Calculated properties

When the ZnH(C2H5)···BH2CH2CH3 product complex formed by gas-phase ligand exchange between Zn(C2H5)2 and BH3 (singlet state) is calculated with ωB97M-V//ωB97X-D3(BJ) (remark: not checked against measurements), the enthalpy at 298 K with respect to the infinitely separated reactants is -149.9 kJ/mol.
We ran PW6B95-D3(BJ)//ωB97X-D3(BJ) on an intermediate of the gas-phase oxidative addition Rh(MeCp) + Si2H6 → Rh(MeCp)(SiH3)2 (multiplicity = 3, bonds present: both old and new) (remark: not checked against measurements) and found that its enthalpy at 298 K with respect to the infinitely separated reactants is -142.1 kJ/mol.
We ran ωB97M-V//ωB97X-D3(BJ) on the product complex of the gas-phase abstraction Mo(PhEt)2 + OH → Mo(cyclo[C(CHCH3)CHCHCHCHCH])(PhEt) + H2O (doublet; PhEt: ethylbenzene) (remark: not checked against measurements) and found that its enthalpy at 298 K with respect to the infinitely separated reactants is -151.1 kJ/mol.
When the reactant complex of the gas-phase protolysis MoCl4 + CH3OH → Mo(CH3O)Cl3 + HCl (triplet) is calculated with r²SCAN-D4//ωB97X-D3(BJ) (remark: not checked against measurements), the enthalpy at 298 K with respect to the infinitely separated reactants is -71.6 kJ/mol.
We ran PW6B95-D3(BJ)//ωB97X-D3(BJ) on the reactant complex of the gas-phase abstraction HfI4 + CH3 → HfI3 + CH3I (doublet) (remark: not checked against measurements; strong spin-orbit coupling is left out) and found that its enthalpy at 298 K with respect to the infinitely separated reactants is -21.0 kJ/mol.
When the reactant complex of the gas-phase oxidative addition Mo(CH2CHCH2)Cp(CO) + SiH2Cl2 → MoH(CH2CHCH2)(SiHCl2)Cp(CO) (singlet) is calculated with r²SCAN-D4//ωB97X-D3(BJ) (remark: not checked against measurements), the enthalpy at 298 K with respect to the infinitely separated reactants is -63.6 kJ/mol.
We ran ωB97M-V//ωB97X-D3(BJ) on the prereaction complex for gas-phase formation of Al(NH2NH)(CH3)2 and H2 from AlH(CH3)2 and N2H4 by protonolysis (singlet state) (remark: not checked against measurements) and found that its enthalpy at 298 K with respect to the infinitely separated reactants is -109.2 kJ/mol.
We ran PBE0-D3(BJ)//ωB97X-D3(BJ) on an intermediate of the gas-phase ligand exchange ScCl3 + AlI3 → ScCl2I + AlClI2 (singlet, with both the old and the new bonds) (remark: not checked against measurements) and found that its enthalpy at 298 K with respect to the infinitely separated reactants is -153.8 kJ/mol.
When the reactant complex of the gas-phase ligand exchange Ni(CH2CHCH2)Cp + AlH3 → NiH(CH2CHCH2) + AlH2Cp (singlet state) is calculated with PW6B95-D3(BJ)//ωB97X-D3(BJ) (remark: not checked against measurements), the enthalpy at 298 K with respect to the infinitely separated reactants is -49.3 kJ/mol.
When the BHCl2···Al(CH3)2Cl product complex formed by gas-phase ligand exchange between BCl3 and AlH(CH3)2 (singlet state) is calculated with PBE0-D3(BJ)//ωB97X-D3(BJ) (remark: not checked against measurements), the enthalpy at 298 K with respect to the infinitely separated reactants is -153.1 kJ/mol.
When the complex of IrCl2 with SiH3Cl produced in the gas-phase abstraction reaction between IrCl3 and SiH3 (spin quartet) is calculated with ωB97M-V//ωB97X-D3(BJ) (remark: not checked against measurements; strong spin-orbit coupling is left out), the enthalpy at 298 K with respect to the infinitely separated reactants is -250.0 kJ/mol.
We ran r²SCAN-D4//ωB97X-D3(BJ) on the reactant complex of the gas-phase silylation Cu(Me-amd) + SiH4 → Cu(SiH3) + HMe-amd (singlet; HMe-amd: N,N'-dimethylacetamidine, Me-amd: N,N'-dimethylacetamidinate) (remark: not checked against measurements) and found that its enthalpy at 298 K with respect to the infinitely separated reactants is -130.7 kJ/mol.